When the reaction Rh(acac)(cod)* → Rh(cod)* + acac* on Rh(211) precovered with 7.9 O per nm² (1.78 nm² cell, acac: acetylacetonate, cod: 1,5-cyclooctadiene) is calculated with harmonic transition-state theory on optB88-vdW//rev-vdW-DF2 (remark: the same calculation in rev-vdW-DF2 missed its lab check on clean surfaces' barriers; the surface itself rearranges; only an estimate, as no saddle converged; may be too fast, as any rise to the separated fragments isn't counted), the log10 k$_f$(200 °C) in s⁻¹ is 9.3, the log10 k$_f$(300 °C) in s⁻¹ is 10.2 and the log10 k$_f$(400 °C) in s⁻¹ is 10.8. When the Cl dissociation step Mo((CH$_3$)$_3$CN)2Cl$_2$* → Mo((CH$_3$)$_3$CN)2Cl* + Cl* on molybdenum(110) at an B precoverage of 24.0 nm⁻² (1.75 nm² surface supercell) is calculated with harmonic transition-state theory on optB88-vdW//rev-vdW-DF2 (remark: the same calculation in rev-vdW-DF2 missed its lab check on clean surfaces' barriers; an adsorbed state may be short-lived; the barrier may be far too high, as the path may not begin at the reactant's lowest pose; the search may have missed a lower arrangement of the layer; no saddle was found on the path; may be too fast, as any rise to the separated fragments isn't counted), the log10 k$_f$(200 °C) in s⁻¹ is 5.3, the log10 k$_f$(300 °C) in s⁻¹ is 7.1 and the log10 k$_f$(400 °C) in s⁻¹ is 8.4. We ran harmonic transition-state theory on RPBE//rev-vdW-DF2 on Ru(acac)2(CO)$_2$* → Ru(acac)2(CO)* + CO* on O-modified Ru(10$\bar{1}$5) (O coverage 5.9 nm⁻²) (1.69 nm² cell, acac: acetylacetonate) (remark: the layer rearranges into a higher form than its reference, and a lower one may exist; the search may have missed a lower arrangement of the layer; may be too fast, as any rise to the separated fragments isn't counted; the reactant is unbound in this method, so this means little) and found that its log10 k$_f$(200 °C) in s⁻¹ is 13.0, its log10 k$_f$(300 °C) in s⁻¹ is 13.1 and its log10 k$_f$(400 °C) in s⁻¹ is 13.1. We ran harmonic transition-state theory on RPBE//rev-vdW-DF2 on the reaction Ir(hfac)(CO)2* → Ir(CO)2* + hfac* on Ir(211) precovered with 5.5 CH3 per nm² (1.82 nm² cell, hfac: hexafluoroacetylacetonate) (remark: may be too fast, as any rise to the separated fragments isn't counted; the reactant is unbound in this method, so this means little) and found that its log10 k$_f$(200 °C) in s⁻¹ is 10.5, its log10 k$_f$(300 °C) in s⁻¹ is 10.9 and its log10 k$_f$(400 °C) in s⁻¹ is 11.3. We ran harmonic transition-state theory on rev-vdW-DF2 on the reaction SiH2I2* → SiH2I* + I* on Si-terminated CoSi2(111) precovered with 3.4 (EtCp) per nm² (1.49 nm² cell) (remark: this method missed its lab check on clean surfaces' barriers; the layer has a lower arrangement that the search missed; a lower path may have been missed; no saddle, and the path may rise further) and found that its log10 k$_f$(200 °C) in s⁻¹ is -8.8, its log10 k$_f$(300 °C) in s⁻¹ is -4.8, its log10 k$_f$(400 °C) in s⁻¹ is -1.9 and its log10 of the probability of reaction per impinging gas molecule at 300 °C, provided the layer does not block it is -18.0.